Calculations on Mg1 O6 Pt3 in Cmmm, orthorhombic with DFT (PBEsol) yield a volume of 11.1 Å³ per atom.

Calculations on As2 Nb1 O10 Ta1 in Amm2, orthorhombic with HISS yield a volume of 14.5 Å³ per atom.

With r2SCAN meta-GGA, we obtain for LuMgPO in R-3m a volume of 16.9 Å³ per atom.

Calculations on I6 In2 Rb1 Sc1 in R3, rhombohedral with DFT (PBEsol) yield a volume of 43.5 Å³ per atom.

Calculations on Ce3 O1 Y1 in Pm-3m, cubic (at a pressure of 0.5 GPa) with DFT (PBEsol) yield a volume of 22.8 Å³ per atom.

Calculations on Ag1 Cs4 Cu3 in Pmm2, orthorhombic with MACE-MPA-0 (machine-learned potential) yield a volume of 42.3 Å³ per atom.

Calculations on cristobalite-like GeSe2 in I-42d, tetragonal with DFT (PBEsol) yield a volume of 26.6 Å³ per atom.

Calculations on Al1 As4 Ga2 In1 in Pmm2, orthorhombic (+2.4% biaxial strain parallel to (100)) with SOGGA yield a volume of 24.6 Å³ per atom.